Task: estimate the PET-OMat-S (machine-learned potential) result for NiPt3Si4 (Pm).
Answer: atomic volume 14.5 Å³/atom

Q: What does r²SCAN give for La$_6$RhCo (10-10) (R-3, #148) (9.7 Å thick)?
A: The density of states N(E) averaged over approximately E$_F$ ± 0.2 eV is 1.169 states/eV per atom.

Task: estimate the OFR2 result for substitutional Fe on the vanadium site (Fe$_\text{V}$) in VPt$_9$Pd$_2$ (P4/mmm, #123) (1 out of 4).
Answer: density of states N(E) averaged over approximately E$_F$ ± 0.4 eV 1.283 states/eV per atom, spin polarization near E$_F$ 2.16 % and largest on-site spin moment 3.328 μB

Task: estimate the SevenNet-0 (machine-learned potential) result for Rb$_2$MgHF$_3$ (Immm, #71).
Answer: minimum optical phonon frequency ω$_{min}$ at the Γ point (imaginary modes negative) 71.51 cm^-1

Task: estimate the r²SCAN result for a neutral vacancy on the P sublattice (VP) (next to 4 Ga) in Ga$_7$AlN$_6$P$_2$ (Pm, #6) (relative to the pure elements, supercell of 32 atoms).
Answer: formation energy E$_f$ 1.49 eV

Q: What does PBEsol give for a (110) film of SrCaMgP2 (about 8 Å thick (on the ordered crystal's own axes), with Cd for the outermost Ca)?
A: The average nearest-neighbor distance is 2.622 Å, the vertical distance between the top and bottom atoms is 6.848 Å and the shortest interatomic distance between a substituted site and the remainder of the film is 2.470 Å.

Q: What does HSE06 give for a (100) film of La2SnSe5 (about 12 Å thick (on the ordered crystal's own axes), with S for the outermost Se)?
A: The density of states N(E) averaged over approximately E$_F$ ± 0.2 eV is 0.097 states/eV per atom.

Task: estimate the OFR2 result for a neutral vacancy on the Si sublattice (VSi) (next to 1 Ni, 3 Si and 3 Ti) in TiNi$_2$Si$_6$ (P-3m1, #164) (36-atom simulation cell).
Answer: density of states N(E) averaged over approximately E$_F$ ± 0.4 eV 0.330 states/eV per atom

Task: estimate the HSE06 result for substitutional Br on the O site (BrO) in lime (calcium oxide) (1 out of 16) (remark: doubtful: it includes the strain energy of another functional's geometry).
Answer: substitution energy 6.33 eV

Task: estimate the MACE-MPA-0 (machine-learned potential) result for TiRu4Si3 (Pmmm).
Answer: modulus of rigidity (Hill average) 130.7 GPa, E$_{Hill}$ 340.6 GPa, ν$_{VRH}$ 0.303, speed of sound (longitudinal, polycrystalline) 7.332 km s⁻¹, aggregate shear-wave velocity V$_S$ 3.898 km s⁻¹ and elastic-constant Debye temperature T$_D$ 552.3 K

Q: What does BEEF-vdW give for RhCu$_4$Zn$_5$ (110) (P4/mmm, #123) (4.2 Å thick)?
A: The work function is 4.70 eV.

Task: estimate the r²SCAN result for CoPdCuSn (P3m1, #156).
Answer: formation energy per atom 0.27 eV atom⁻¹

Task: estimate the optPBE-vdW result for Pd$_6$CuAs (I4/mmm, #139).
Answer: density of states N(E) averaged over approximately E$_F$ ± 0.2 eV 0.603 states/eV per atom

Q: What does PET-OMat-S (machine-learned potential) give for substitutional Al on the Si site (AlSi) (site 2 of 3) in GeSi$_7$ (I-42m, #121) (1 out of 28)?
A: The substitution energy is 0.65 eV.

Q: What does PBEsol give for Cd substituting for Zn (site 1 of 5) in HgZn5S4Se2 (P1) (1 in 10)?
A: The substitution energy is 0.41 eV.

Q: What does mBEEF give for Hf$_3$Pd$_5$ (110) (P4/mmm, #123) (12.0 Å thick)?
A: The density of states N(E) averaged over approximately E$_F$ ± 0.2 eV is 0.530 states/eV per atom.

Task: estimate the DD-r2SCANH result for substitutional Se on the Br site (SeBr) in Sr$_2$TeBr$_2$ (P-3m1, #164) (1 out of 12).
Answer: calculated largest spacing between adjacent energy levels near the Fermi level 2.531 eV, calculated electronic gap between occupied and empty levels 1.808 eV, net spin magnetization integrated over the cell 1 μB and largest on-site spin moment 0.473 μB

Q: What does r2SCAN+D3(BJ)-ATM give for Ca$_4$Zn$_3$In (100) (I4/mmm, #139) (13.0 Å thick)?
A: The density of states N(E) averaged over approximately E$_F$ ± 0.2 eV is 0.642 states/eV per atom.

Task: estimate the r2SCAN+D4 result for CdZnSSe (Pmn2$_1$, #31).
Answer: formation energy per atom -0.86 eV atom⁻¹

Q: What does HSE06 give for AgZn$_2$Ga (110) (P4/mmm, #123) (7.2 Å thick)?
A: The work function is 4.36 eV.

Task: estimate the r2SCAN+D3(BJ) result for substitutional Br on the S site (BrS) (site 3 of 3) in In$_2$Sb$_2$S$_3$Te$_3$ (R3m, #160) (1 out of 12).
Answer: substitution energy 0.07 eV

Q: What does r²SCAN give for a neutral vacancy on the Ga sublattice (VGa) (site 1 of 2) in Ga$_2$Al$_3$P$_2$Sb$_3$ (R3m, #160) (40-atom simulation cell)?
A: The average outward displacement of the defect's nearest neighbors is -0.211 Å and the maximum atomic displacement in the host lattice is 0.297 Å.

Task: estimate the PBEsol result for neutral antisite Sb on the Cu sublattice (SbCu) in Ti$_5$CuSb$_2$ (C2/c, #15) (relative to the pure elements, supercell of 32 atoms).
Answer: formation energy E$_f$ -1.48 eV

Q: What does PBEsol give for La$_2$WN$_4$ (010) (Fddd, #70) (13.3 Å thick)?
A: The surface energy per unit area is 1.37 J/m2.